Crystal & Space group & Method & Result \\
\hline
BaCaMgSbP & Cmc2_1 & r2SCAN+rVV10 & electron m* (∥ a) 0.17 m_0; effective mass of electrons along the crystallographic c axis 0.82 m_0; m_e* along b 1.1 m_0 \\
Na3Y3MoO8 & C2/m & r2SCAN+U & m_e* along b 1.5 m_0; effective mass of electrons along the crystallographic c axis 5.7 m_0 \\